DFT results

hexagonal Al4 Pd6 Sr1 in P-6m2, hexagonal by r2SCAN -> average volume per atom 16.6 Å³ per atom
monoclinic Ge5 Se4 Te1 in C2/m, monoclinic by r2SCAN+rVV10 -> crystallographic density Dx 5.89 g/cm3, energy relative to competing phases 81 meV atom⁻¹, cohesive energy per atom 3.49 eV atom⁻¹
SrBe2As2 in I4/mmm, (103) surface by r2SCAN+rVV10 -> E_surf 0.63 J/m²
dry ice (CO2) by r2SCAN+rVV10 -> E_form -1.38 eV atom⁻¹
monoclinic O6 Sr3 W1 in P21/c, monoclinic by HSE06 -> calculated minimum direct band gap 4.74 eV
orthorhombic Bi2 O5 S1 in Aem2, orthorhombic by HSE06 -> calculated minimum direct band gap 4.10 eV, calculated band gap in the presence of spin-orbit coupling 3.48 eV
LiBi3S5 in C2/m by r2SCAN -> average volume per atom 24.4 Å³ per atom
orthorhombic Mo1 Ta1 in Cmmm, orthorhombic by r2SCAN+rVV10 -> magnetic moment per atom 0.00 μB per atom
Sc2MgN in P63/mmc, (10-12) surface by r2SCAN -> E_surf 1.27 J/m²
tetragonal As32 Be16 Ge7 Ru1 Sn8 in P-4, tetragonal by r2SCAN -> average volume per atom 20.9 Å³ per atom
hexagonal Ni5 Si3 in P63/mcm, hexagonal by r2SCAN -> magnetic moment per atom 0.00 μB per atom
HfTa3C2 in P-3m1, (0001) surface by RPBE -> adsorption energy of atomic hydrogen at the GGA-RPBE level -1.21 eV
tetragonal Al1 Br1 O3 Sr2 in P4/nmm, tetragonal by r2SCAN -> crystallographic density Dx 4.75 g/cm3, energy relative to competing phases 33 meV atom⁻¹, cohesive energy per atom 5.47 eV atom⁻¹
orthorhombic Hf2 Ni2 Si3 in Cmcm, orthorhombic by r2SCAN -> magnetic moment per atom 0.00 μB per atom
rocksalt PbPo by a fit to the RPA's screening (on r2SCAN's bands) -> range-separation parameter 1.14 Å⁻¹
calcite-type ZnCO3 by HSE06 -> calculated minimum direct band gap 6.82 eV
monoclinic Bi1 Na3 O4 in P2/c, monoclinic by r2SCAN+rVV10 -> E_form -1.57 eV atom⁻¹ [observed: formation enthalpy = -288 kcal/mol, or -1.56 eV/atom (298 K)]
AgBi2S3Cl in P21/m by r2SCAN+rVV10 -> magnetic moment per atom 0.00 μB per atom
orthorhombic Ca1 O10 P2 V2 in Fdd2, orthorhombic by HSE06 (remark: the magnetic order is undecided) -> magnetic moment per atom 0.13 μB per atom
tetragonal Ba16 Mo8 O48 Sc7 Zn1 in I4mm, tetragonal by r2SCAN+U -> maximum local moment m_max 0.55 μ_B, magnetisation μ0M 0.07 T, energy of the lowest non-ferromagnetic order relative to the ferromagnetic state 2.7 meV per magnetic atom
tetragonal Al2 Bi1 S4 in P4/nnc, tetragonal by r2SCAN+rVV10 -> crystallographic density Dx 3.87 g/cm3, energy relative to competing phases -19 meV atom⁻¹, cohesive energy per atom 4.22 eV atom⁻¹
tetragonal Cd1 Ge1 Mg28 O32 Zn2 in I4/mmm, tetragonal by r2SCANh -> calculated band gap in the presence of spin-orbit coupling 3.03 eV, crystallographic density Dx 4.10 g/cm3, energy relative to competing phases 83 meV atom⁻¹
tetragonal Be3 Ru1 in I4/mmm, tetragonal, (001) face by r2SCAN -> E_surf 2.54 J/m²
YPd3Zn2 in P63/mmc by r2SCAN -> average energy of a set of vacancies 1.27 eV
CuPSe in Pnma by r2SCAN+rVV10 -> modulus of rigidity (G) 28 GPa, Young's modulus of elasticity 75 GPa
monoclinic CdC2N2H10Cl4 in P21/c, monoclinic by r2SCAN+D4 -> bulk elastic modulus 28 GPa
monoclinic Rb2 S3 Si1 in C2/m, monoclinic by r2SCAN -> bulk elastic modulus 18 GPa
MgSn3Br8 in R-3m by r2SCAN+rVV10 -> bulk elastic modulus 17 GPa
orthorhombic Au2 Ge1 in Pbcn, orthorhombic by r2SCAN -> crystallographic density Dx 13.67 g/cm3, energy relative to competing phases 129 meV atom⁻¹, cohesive energy per atom 3.45 eV atom⁻¹, DOS at EF 0.33 per eV per atom
AgCd2GaSe4 in Cm, neutral Se vacancy, Se-rich by r2SCAN+rVV10 -> defect formation enthalpy ΔHf 1.54 eV
cubic Hg3 Mg1 S4 in P-43m, cubic by QSGW with the vertex -> vertex-corrected QSGW band gap 1.71 eV, Eg^dir (QSGW + vertex) 1.71 eV
Li2HgSnSe4 in Pc, (010) surface by r2SCAN+rVV10 -> E_surf 0.31 J/m²